Simulation summary

When Si on Hf's site next to a vacancy of O in monoclinic HfO2 (P21/c) (on the O site with 3 Hf neighbours at a mean 2.08 Å, net spin 0 μB at charge -2 and 1 μB at charge -3, in a metastable form at charge -3) is calculated with HSE06 (remark: it has rearranged away from the named sites; one charge is never the lowest (negative U)), the mass-weighted displacement ΔQ between the charge states (-2/-3) is 4.67 amu^½ Å and the largest displacement of an atom between the charge states (-2/-3) is 0.36 Å.
We ran DD-r2SCAN on a gold-for-hafnium substitution in ordered Hf<sub>0.5</sub>Zr<sub>0.5</sub>O<sub>2</sub> (No. 7) (M<sub>tot</sub> = 1 μ_B at q = -4, M<sub>tot</sub> = 0 μ_B at q = -5, metastable state at q = -4) (remark: one charge is never the lowest (negative U); it has rearranged away from the named sites; an unsure charge correction) and found that its mass-weighted displacement ΔQ between the charge states (-4/-5) is 4.13 amu^½ Å and its largest displacement of an atom between the charge states (-4/-5) is 0.24 Å.
When a defect pair of a fluorine-for-oxygen substitution and an oxygen monovacancy in α-Al<sub>2</sub>O<sub>3</sub> (net magnetization 1 μB (q = 0), 0 μB (q = -1)) is calculated with r²SCAN, the mass-weighted displacement ΔQ between the charge states (0/-1) is 1.50 amu^½ Å and the largest displacement of an atom between the charge states (0/-1) is 0.16 Å.
We ran HSE06 on Hf on Si's site near the interface of orthorhombic Hf0.5Zr0.5O2(100) on amorphous SiO2 (2.1 Å into the amorphous SiO2 from interface 2, at a site bonded to 4 O) (remark: one site in one model; includes a wider rearrangement of the stack; involves a charge at which the stack's own anions bond to each other; not converged with the cell's size; its depth differs with its charge; this method missed its lab check; includes rebonding) and found that its mass-weighted displacement ΔQ between the charge states (+2/0) is 33.8 amu^½ Å.
We ran HISS on a manganese-for-titanium substitution in anatase TiO<sub>2</sub> (No. 141) (net magnetization 2 μB (q = +1), 3 μB (q = 0)) (remark: the same atoms are lower as another defect; the spin is unsure; may be a broken-symmetry spin state) and found that its mass-weighted displacement ΔQ between the charge states (+1/0) is 2.43 amu^½ Å and its largest displacement of an atom between the charge states (+1/0) is 0.25 Å.
When a chromium-for-boron substitution in cubic B1 N1 (No. 216) (net magnetization 3 μB (q = 0), 4 μB (q = -1)) is calculated with r²SCAN, the mass-weighted displacement ΔQ between the charge states (0/-1) is 0.90 amu^½ Å and the largest displacement of an atom between the charge states (0/-1) is 0.10 Å.
When a near-interface oxygen interstitial in a-Al<sub>2</sub>O<sub>3</sub>/ML-MoS<sub>2</sub> (d = 2.1 Å from interface 1 (a-Al<sub>2</sub>O<sub>3</sub> side), Al_1O_1 neighbour shell at q = +2, Al_2H_1 at q = -2) is calculated with HSE06+D3(BJ) (remark: one site in one model; a metastable level; includes a wider rearrangement of the stack; not converged with the cell's size; an unsure charge correction; its depth differs with its charge; this method missed its lab check; includes rebonding), the mass-weighted displacement ΔQ between the charge states (+2/+1) is 13.8 amu^½ Å.
We ran DD-r2SCAN on a chromium-for-aluminum substitution in Al1 As1 (net magnetization 3 μB (q = 0), 4 μB (q = -1)) and found that its mass-weighted displacement ΔQ between the charge states (0/-1) is 2.31 amu^½ Å and its largest displacement of an atom between the charge states (0/-1) is 0.13 Å.
We ran DD-r2SCAN on a defect pair of a nitrogen-for-oxygen substitution and an oxygen monovacancy in β-Ga<sub>2</sub>O<sub>3</sub> (No. 12) (O sites: CN = 4 to Ga, d<sub>avg</sub> = 2.01 Å, and CN = 4 to Ga, d<sub>avg</sub> = 2.01 Å, M = 1 μB (q = +2), 0 μB (q = +1), metastable at q = +2) and found that its mass-weighted displacement ΔQ between the charge states (+2/+1) is 3.31 amu^½ Å and its largest displacement of an atom between the charge states (+2/+1) is 0.31 Å.
When a copper-for-cadmium substitution in Cd1 Te1 (net magnetization 1 μB (q = 0), 0 μB (q = -1)) is calculated with HISS, the mass-weighted displacement ΔQ between the charge states (0/-1) is 3.04 amu^½ Å and the largest displacement of an atom between the charge states (0/-1) is 0.08 Å.
We ran DD-r2SCAN on Tc on In's site in zinc-blende InP (F-43m) (net spin 1 μB at charge +1 and 0 μB at charge 0) and found that its mass-weighted displacement ΔQ between the charge states (+1/0) is 1.34 amu^½ Å and its largest displacement of an atom between the charge states (+1/0) is 0.04 Å.
We ran HSE06 on a near-interface Ge vacancy in HfO<sub>2</sub>/Ge(001) (0.5 Å into the Ge from interface 1, the upper (001) face of Ge against HfO2, at a site bonded to 2 Ge + 2 O) (remark: one site in one model; one charge is only metastable; includes a wider rearrangement of the stack; not converged with the cell's size; this method missed its lab check; includes rebonding) and found that its mass-weighted displacement ΔQ between the charge states (-1/-2) is 35.7 amu^½ Å.
When a magnesium-for-copper substitution in cuprite Cu<sub>2</sub>O (M<sub>tot</sub> = 1 μ_B at q = 0, M<sub>tot</sub> = 0 μ_B at q = -1, metastable state at q = 0) is calculated with DD-r2SCAN, the mass-weighted displacement ΔQ between the charge states (0/-1) is 3.98 amu^½ Å and the largest displacement of an atom between the charge states (0/-1) is 0.30 Å.
When nitrogen substituting for oxygen near the interface of amorphous Al<sub>2</sub>O<sub>3</sub> on amorphous InGaZn<sub>4</sub>O<sub>7</sub> (0.0 Å from interface 1 in a-Al<sub>2</sub>O<sub>3</sub>, coordinated by 2 Al and 2 Zn) is calculated with HSE06 (remark: one site in one model; a metastable level; not converged with the cell's size; this method missed its lab check; includes rebonding), the mass-weighted displacement ΔQ between the charge states (+1/0) is 14.5 amu^½ Å.
We ran HSE06 on O_i near the SiO<sub>2</sub>/4H-SiC interface, polar (0001) and (000-1) faces (3.1 Å into the amorphous SiO2 from interface 1, the Si face, (0001), of 4H-SiC against SiO2, bonded to 1 O + 1 Si at charge 0, bonded to 2 Si at charge -2) (remark: one site in one model; a metastable level; this method missed its lab check; includes rebonding) and found that its mass-weighted displacement ΔQ between the charge states (-1/-2) is 8.1 amu^½ Å.
When a defect pair of an aluminum-for-silicon substitution and interstitial hydrogen in beta-Si<sub>3</sub>N<sub>4</sub> (M<sub>tot</sub> = 0 μ_B at q = 0, M<sub>tot</sub> = 1 μ_B at q = -1, metastable state at q = 0) is calculated with HSE06 (remark: one charge is never the lowest (negative U)), the mass-weighted displacement ΔQ between the charge states (0/-1) is 1.92 amu^½ Å and the largest displacement of an atom between the charge states (0/-1) is 1.10 Å.
We ran HISS on Li on C's site in C (Fd-3m) (net spin 2 μB at charge -1 and 1 μB at charge -2) and found that its mass-weighted displacement ΔQ between the charge states (-1/-2) is 0.50 amu^½ Å and its largest displacement of an atom between the charge states (-1/-2) is 0.09 Å.
We ran HSE06 on interstitial O near the interface of amorphous Al2O3 on amorphous InGa3Zn2O8 (2.2 Å into the amorphous InGa3Zn2O8 from interface 1, bonded to 1 Al + 1 In + 1 Zn at charge +2, bonded to 2 Al + 1 Ga + 1 Zn at charge -2) (remark: one site in one model; one charge is only metastable; the glass itself may hold the carrier; includes a wider rearrangement of the stack; not converged with the cell's size; its depth differs with its charge; this method missed its lab check; includes rebonding) and found that its mass-weighted displacement ΔQ between the charge states (0/-1) is 26.4 amu^½ Å.
When Bi on Si's site next to interstitial Cl in diamond cubic Si (Fd-3m) (net spin 0 μB at charge +2 and 1 μB at charge +1) is calculated with HSE06 (remark: one charge is never the lowest (negative U); the pair isn't bound at some charges), the mass-weighted displacement ΔQ between the charge states (+2/+1) is 2.45 amu^½ Å and the largest displacement of an atom between the charge states (+2/+1) is 0.33 Å.
When a defect pair of a vanadium-for-silicon substitution and interstitial hydrogen in 4H-SiC (Si(k) site, total magnetization 1 μ_B (q = -1) and 2 μ_B (q = -2)) is calculated with HISS, the mass-weighted displacement ΔQ between the charge states (-1/-2) is 0.62 amu^½ Å and the largest displacement of an atom between the charge states (-1/-2) is 0.07 Å.
We ran r²SCAN on a carbon-for-sulfur substitution in 2H-WS<sub>2</sub> (net magnetization 0 μB (q = 0), 1 μB (q = -1)) and found that its mass-weighted displacement ΔQ between the charge states (0/-1) is 0.73 amu^½ Å and its largest displacement of an atom between the charge states (0/-1) is 0.09 Å.
We ran HSE06 on interstitial H near the interface of SiO2 on the polar faces of GaN (1.6 Å into the amorphous SiO2 from interface 1, the Ga face, (0001), of GaN against SiO2, bonded to 1 O at charge +1, bonded to 1 Ga at charge -1) (remark: one site in one model; a metastable level; the H stays a proton, with its electrons on the stack's own atoms; this method missed its lab check; includes rebonding) and found that its mass-weighted displacement ΔQ between the charge states (0/-1) is 4.4 amu^½ Å.
When a defect pair of an aluminum-for-gallium substitution and interstitial fluorine in monoclinic Ga1 In1 O4 Zn1 (No. 10) (cation-ordered structure, total magnetic moment 1 μB for q = 0 and 0 μB for q = -1) is calculated with DD-r2SCAN, the mass-weighted displacement ΔQ between the charge states (0/-1) is 4.33 amu^½ Å and the largest displacement of an atom between the charge states (0/-1) is 0.41 Å.
When a defect pair of a nitrogen-for-arsenic substitution and interstitial hydrogen in As1 Ga1 (M<sub>tot</sub> = 1 μ_B at q = 0, M<sub>tot</sub> = 0 μ_B at q = -1, metastable state at q = -1) is calculated with r²SCAN (remark: one charge would lose its carrier to a band), the mass-weighted displacement ΔQ between the charge states (0/-1) is 3.01 amu^½ Å and the largest displacement of an atom between the charge states (0/-1) is 0.30 Å.
When a manganese-for-hafnium substitution in tetragonal Hf1 O4 Si1 (No. 141) (net magnetization 4 μB (q = +1), 3 μB (q = 0)) is calculated with r²SCAN (remark: the spin is unsure), the mass-weighted displacement ΔQ between the charge states (+1/0) is 1.69 amu^½ Å and the largest displacement of an atom between the charge states (+1/0) is 0.07 Å.
We ran r²SCAN on Cr on La's site in hexagonal La2O3 (P-3m1) (net spin 5 μB at charge -2 and 4 μB at charge -3) (remark: one charge is never the lowest (negative U); the spin is unsure; it has rearranged away from the named sites) and found that its mass-weighted displacement ΔQ between the charge states (-2/-3) is 8.24 amu^½ Å and its largest displacement of an atom between the charge states (-2/-3) is 0.83 Å.
When Se on O's site in bixbyite In2O3 (Ia-3) (net spin 1 μB at charge +3 and 0 μB at charge +2, in a metastable form at charge +3) is calculated with DD-r2SCAN (remark: it has rearranged away from the named sites; one charge is never the lowest (negative U)), the mass-weighted displacement ΔQ between the charge states (+3/+2) is 2.87 amu^½ Å and the largest displacement of an atom between the charge states (+3/+2) is 0.21 Å.
We ran HISS on Co on Ti's site in tetragonal SrTiO3 (I4/mcm) (net spin 4 μB at charge -1 and 3 μB at charge -2) (remark: depends on the cell's size; may include a distortion of the host itself) and found that its mass-weighted displacement ΔQ between the charge states (-1/-2) is 2.12 amu^½ Å and its largest displacement of an atom between the charge states (-1/-2) is 0.16 Å.
We ran DD-r2SCAN on a defect pair of a boron-for-silicon substitution and a phosphorus-for-silicon substitution in quartz (SiO<sub>2</sub>) (No. 154) (M<sub>tot</sub> = 0 μ_B at q = 0, M<sub>tot</sub> = 1 μ_B at q = -1, metastable state at q = 0) (remark: one charge is never the lowest (negative U)) and found that its mass-weighted displacement ΔQ between the charge states (0/-1) is 4.61 amu^½ Å and its largest displacement of an atom between the charge states (0/-1) is 0.58 Å.
When a rhodium-for-germanium substitution in rutile GeO<sub>2</sub> (net magnetization 1 μB (q = 0), 0 μB (q = -1)) is calculated with DD-r2SCAN, the mass-weighted displacement ΔQ between the charge states (0/-1) is 0.82 amu^½ Å and the largest displacement of an atom between the charge states (0/-1) is 0.06 Å.
When an O vacancy near the interface of Hf0.5Zr0.5O2/SiO2 on Si(001) (0.9 Å into the amorphous SiO2 from interface 2, the first interface of SiO2 with Hf0.5Zr0.5O2, at a site bonded to 1 Si + 1 Zr) is calculated with HSE06 (remark: one site in one model; one charge is only metastable; includes a wider rearrangement of the stack; this method missed its lab check; includes rebonding), the mass-weighted displacement ΔQ between the charge states (+2/0) is 22.3 amu^½ Å.
We ran HISS on a defect pair of a nitrogen-for-oxygen substitution and a zinc monovacancy in O1 Zn1 (M<sub>tot</sub> = 2 μ_B at q = +1, M<sub>tot</sub> = 1 μ_B at q = 0, metastable state at q = +1) (remark: one charge is never the lowest (negative U)) and found that its mass-weighted displacement ΔQ between the charge states (+1/0) is 3.41 amu^½ Å and its largest displacement of an atom between the charge states (+1/0) is 0.20 Å.